With HSE06, we obtain for α-PbO2-type GeO2 a hole mass (harmonic mean over directions) of 0.975 m_e, a shear modulus (Hill average) of 149.6 GPa, a Young's modulus (Hill average) of 378.2 GPa, a Poisson's ratio (Hill average) of 0.264, a longitudinal speed of sound in a polycrystal of 8.555 km/s and a transverse speed of sound in a polycrystal of 4.845 km/s. In the lab, GeO2 (amorphous) shows a Young's modulus of 43 GPa and a longitudinal speed of sound of 3.61 km/s (290 K). In the lab, GeO2 (amorphous, vitreous) shows a shear modulus of 18.1 GPa (298 K) and a Poisson's ratio of 0.19 (77 K). In the lab, GeO2 (rutile, P42/mnm) shows a transverse speed of sound of 4.9 km/s (298 K).
Calculations on ordered CuIn0.5Al0.5Te2 in I-42m, #121 with PBEsol yield a hole mass (harmonic mean over directions) of 0.121 m_e, a shear modulus (Hill average) of 23.01 GPa, a Young's modulus (Hill average) of 60.52 GPa, an elastic constant C11 of 73.19 GPa and an elastic constant C12 of 44.95 GPa.
With LDA, we obtain for BiNbO4 in C2/c, #15 a hole mass (harmonic mean over directions) of 0.697 m_e.
Calculations on ZnCdAs2O7 in P1, #1 with PBEsol yield a hole mass (harmonic mean over directions) of 1.949 m_e.
Calculations on ScInCrWO8 in P3m1 with vdW-DF-cx yield a hole mass (harmonic mean over directions) of 2.395 m_e.
With r2SCAN, we obtain for BaGa2O4 in P6322, #182 (remark: doubtful) a hole mass (harmonic mean over directions) of 0.991 m_e.
With PBEsol+D3(BJ), we obtain for an isolated sheet of Mg2Al2Se3Te2 in P-3m1, #164 (2 layers thick) a hole mass (harmonic mean over directions) of 0.507 m_e.
With r2SCAN+rVV10, we obtain for TlAsS2 in P-1 a hole mass (harmonic mean over directions) of 0.550 m_e.
With r2SCAN, we obtain for RaAgSF in P4/nmm, #129 a hole mass (harmonic mean over directions) of 0.820 m_e.
Calculations on Tl2Pb2Se3 in C2/m, #12 with r2SCAN+SOC yield a hole mass (harmonic mean over directions) of 0.169 m_e.
With PBEsol, we obtain for ZrMnIrGe in F-43m, #216 a hole mass (harmonic mean over directions) of 0.245 m_e.
With r2SCAN+D4, we obtain for RbSrSb in P4/nmm, #129 (remark: doubtful) a hole mass (harmonic mean over directions) of 1.018 m_e.
With LDA, we obtain for Cs2KRbTeSe5 in Cm a hole mass (harmonic mean over directions) of 1.818 m_e.
With AM05, we obtain for Y4N2Te3 in C2/m, #12 a hole mass (harmonic mean over directions) of 0.303 m_e.
Calculations on Ge5S2Se2Te in R3m with LDA (remark: doubtful: the gap is so narrow that the bands may be inverted) yield a hole mass (harmonic mean over directions) of 0.344 m_e.
Calculations on BaPbHf2O6 in Imm2, #44 with TASK (remark: doubtful) yield a hole mass (harmonic mean over directions) of 1.565 m_e.
With LDA (VWN), we obtain for an isolated sheet of ordered GaTe0.5S0.5 in C2/m, #12 (2 layers thick) a hole mass (harmonic mean over directions) of 2.235 m_e.
With SCAN, we obtain for SrSn2O3 in Cmcm, #63 a hole mass (harmonic mean over directions) of 0.248 m_e.
With PBEsol, we obtain for Mg7ZnSeTe7 in Pmm2 a hole mass (harmonic mean over directions) of 0.415 m_e, a shear modulus (Hill average) of 13.07 GPa, a Young's modulus (Hill average) of 35.23 GPa, a highest zone-centre vibration of the computed cell of 290.1 cm⁻¹, an energy of mixing from Mg8SeTe7 and Zn8SeTe7 in the Pmm2 structure of 6.644 meV/atom and a Poisson's ratio (Hill average) of 0.348.
Calculations on Ba2ZnNSb in P21/m, #11 with WC yield a hole mass (harmonic mean over directions) of 0.206 m_e.
With r2SCAN, we obtain for LiS in Fmmm, #69 a hole mass (harmonic mean over directions) of 0.803 m_e.
With HSE06+D3, we obtain for PbRuO3 in P21/m a hole mass (harmonic mean over directions) of 0.732 m_e.
With r2SCAN+SOC, we obtain for ScSeS in P-1, #2 (remark: doubtful) a hole mass (harmonic mean over directions) of 0.395 m_e.
With MS0, we obtain for MgCdO2 in Pmmn a hole mass (harmonic mean over directions) of 1.259 m_e.